Task: estimate the r2SCAN meta-GGA result for a sheet of Mo3Nb2VS12.
Answer: mixing energy relative to isostructural MoVS4 and MoNbS4 sheets 2.359 meV per atom

Task: estimate the PET-OMAD-S (machine-learned potential) result for a 2D form of Mo3NbS12V2.
Answer: mixing energy relative to isostructural MoVS4 and MoNbS4 sheets 1.446 meV per atom